Simulation summary

HNMe2 adsorbed on Ge(111), with one H on each top Ge atom, coverage 0.80 per nm², intact by r2SCAN+rVV10 → distortion energy of the surface on adsorption 0.02 eV, molecular deformation energy on adsorption 0.00 eV, interaction energy of adsorbate and substrate frozen in their adsorbed geometries -0.30 eV, nonlocal vdW term of the adsorption energy -0.19 eV